1. antifluorite dimagnesium germanide (Fm-3m): PBEsol mean atomic volume 21.5 Å³/atom
2. α-dilithium oxide, (110)-oriented surface, 14.7 Å thick: PBE+D3(BJ) electron affinity χ 1.03 eV
3. Hg4SeS3 (Pmm2): r2SCAN (remark: doubtful: it includes the strain energy of another functional's geometry) E_form -0.26 eV/atom
4. gamma-diindium trisulfide, nanosheet, 3-layer stack: vdW-DF-cx electron affinity χ 6.12 eV
5. α-gold monoselenide: r2SCAN electronic DOS in a window of about ±0.4 eV centered on the Fermi energy 0.123 states/eV per atom
6. TiTaRu4Al2 (R-3m), (11-20)-oriented surface, 6.4 Å thick: PET-OMAD-S (machine-learned potential) specific surface energy 2.75 J/m²
7. theta-aluminum(III) oxide, (100)-oriented surface, 17.2 Å thick: HSE06@PBE E_vac − E_VBM 8.19 eV
8. Al2PAs (R3m), (11-20) surface, 5.9 Å film: HSE06@PBE calculated energy gap 0.96 eV